Calculated properties

gaseous SnCl3(OH)⁻, doublet, anion of: trichloro(hydroxo)tin by ωB97X-D3(BJ) → vibrational zero-point energy 0.439 eV, lowest harmonic wavenumber ν̃_min 50 1/cm, maximum harmonic vibrational wavenumber 3870 1/cm
gas-phase oxidative addition Rh(C2H4)Cp + CH3OH → RhH(C2H4)(CH3O)Cp by transition-state theory with Eckart tunneling on ωB97M-V//ωB97X-D3(BJ) (remark: this method missed its lab check on rates; may be far slower at low pressure) → log10 of the per-collision reaction probability at 100 °C in the high-pressure limit -9.2, log10 of the per-collision reaction probability at 200 °C in the high-pressure limit -8.4, log10 of the per-collision reaction probability at 300 °C in the high-pressure limit -7.9, log10 of the per-collision reaction probability at 400 °C in the high-pressure limit -7.5
the gas-phase reaction WBr → W + Br by a collision-limit estimate on CCSD(T)//PBE0-D3(BJ) (remark: not checked against measurements; a ground state's spin is unsure) → log₁₀ of the upper-bound high-pressure-limit rate coefficient in s⁻¹ at 200 °C -23.5, log₁₀ of the upper-bound high-pressure-limit rate coefficient in s⁻¹ at 300 °C -16.9, log₁₀ of the upper-bound high-pressure-limit rate coefficient in s⁻¹ at 400 °C -12.3
ZrSiO₄ [I4₁/amd, #141], F_O, defect charge of +1 by DFT-r2SCAN (remark: such values missed their lab check) → initial-state O 1s core-level binding energy shift relative to the pristine crystal for an atom 2.4 Å from the defect center 0.68 eV, initial-state O 1s core-level binding energy shift relative to the pristine crystal for an atom 2.6 Å from the defect center 0.40 eV, initial-state O 1s core-level binding-energy shift relative to the perfect crystal, averaged over 2 atoms 2.7 Å from the defect center 0.52 eV, initial-state O 1s core-level binding-energy shift relative to the perfect crystal, averaged over 2 atoms 2.8 Å from the defect center 0.34 eV, initial-state O 1s core-level binding-energy shift relative to the perfect crystal, averaged over 2 atoms 2.9 Å from the defect center 0.35 eV, initial-state O 1s core-level binding-energy shift relative to the perfect crystal, averaged over 2 atoms 3.1 Å from the defect center 0.30 eV
the gas-phase reaction GeH3(SMe) → GeH3 + SMe by a collision-limit estimate on CCSD(T)//PBE0-D3(BJ) (remark: not checked against measurements) → log₁₀ of the upper-bound high-pressure-limit rate coefficient in s⁻¹ at 200 °C -16.0, log₁₀ of the upper-bound high-pressure-limit rate coefficient in s⁻¹ at 300 °C -10.1, log₁₀ of the upper-bound high-pressure-limit rate coefficient in s⁻¹ at 400 °C -6.0
rock-salt MgO, Pb_Mg, neutral charge state, defect density 1×10²⁰ cm⁻³ by r²SCAN + T-matrix and Boltzmann transport (remark: this method missed its lab check) → average rate of phonon scattering by defects at 2 THz 15 ns⁻¹, average rate of phonon scattering by defects at 3 THz 740 ns⁻¹, average rate of phonon scattering by defects at 4 THz 90 ns⁻¹, average rate of phonon scattering by defects at 6 THz 68 ns⁻¹, average rate of phonon scattering by defects at 8 THz 120 ns⁻¹, average rate of phonon scattering by defects at 12 THz 200 ns⁻¹
indium gallium zinc oxide (InGaZnO₄) [P2/m, #10], Sn_Ga–v_O pair, net charge +1, row-wise ordering of Ga and Zn, O lattice site surrounded by 2 Ga (d = 1.88–2.15 Å) and 2 Zn (d = 1.97 Å) by DFT-r2SCAN → O Bader charge (one atom, 2.3 Å from the defect center) -1.30 e, Zn Bader charge averaged over 2 atoms located 2.4 Å from the center of the defect 1.19 e, O Bader charge (one atom, 2.5 Å from the defect center) -1.30 e, O Bader charge averaged over 2 atoms located 2.6 Å from the center of the defect -1.29 e, Ga Bader charge (one atom, 2.7 Å from the defect center) 1.87 e, O Bader charge averaged over 2 atoms located 3.0 Å from the center of the defect -1.29 e
interstitial-type H defect near the boundary of non-crystalline SiO₂ on non-crystalline InGaZnO₄, on the a-InGaZnO₄ side, 0.9 Å from interface 1, bonds: 1 O at charge +1, 2 Ga at charge -1 by DFT-r2SCAN (remark: one site in one model; the same calculation in HSE06 missed its lab check) → effective correlation energy U_eff at charge state 0 -3.80 eV
wz-AlN with a cation-site Er concentration of 41.7%, zero external stress, single Al₂₈Er₂₀N₄₈ SQS cell, concerted ferroelectric switching via layered hexagonal geometry by r²SCAN+rVV10 (remark: not checked against measurements) → transition-state energy for polarization switching, relative to the initial polar state 155.6 meV per formula unit, energy of the polarization-reversed state with respect to the starting state, for a fixed dopant arrangement -7.9 meV per formula unit, spontaneous polarization Ps (half the switched charge along c) 101.0 μC/cm2
hydroxyl-covered wurtzite ZnO(0001) (bridging OH coverage 5.6 nm⁻²), RuO4 adsorbed, 1.08 nm² surface unit cell, gas-phase pressure of 10 Pa by transition-state theory on optB88-vdW//r²SCAN+rVV10 (remark: not checked against measurements; includes a rearrangement of the surface; the polar slab has an unscreened field) → lg θeq for molecular adsorption at 250 °C, with no reactions considered -3.8
a-SiO₂ with an OH site density of 4.1 sites/nm², reaction O-[C3H9Si]* + MoCl5 → O-MoCl4* + [C3H9Si]Cl at a full inhibitor layer of (dimethylamino)trimethylsilane (bound by SiMe3(NMe2) + H* → SiC3H9* + C2H7N; 2.8 per nm²), less one molecule per cell,, 1.45 nm² periodic slab model by r²SCAN+rVV10 (remark: an unconfirmed saddle; one patch of a glass that a learned potential made; the slab has a lower form) → Bader atomic charge of the O atom taking part in the reaction, at the transition state -1.47 e, Bader atomic charge of the Si atom taking part in the reaction, at the transition state 2.84 e, Bader atomic charge of the Mo atom taking part in the reaction, at the transition state 2.22 e, Bader atomic charge of the Cl atom taking part in the reaction, at the transition state -0.52 e
clean W(110), MoCl5 adsorbed on a full inhibitor layer of trimethoxy(phenyl)silane (bound by SiPh(OMe)3 → SiC9H13O3* + ½ H2; 1.3 per nm²), 1.48 nm² periodic slab model by transition-state theory on optB88-vdW//r²SCAN+rVV10 (remark: not checked against measurements; with estimated vibrations) → Ea(molecular desorption, 400 °C) in the Arrhenius rate law 3.16 eV, log10 of the rate coefficient for molecular desorption in s⁻¹ at 250 °C -11.8, log10 of the rate coefficient for molecular desorption in s⁻¹ at 400 °C -5.0, log10 of the rate coefficient for molecular desorption in s⁻¹ at 550 °C -0.7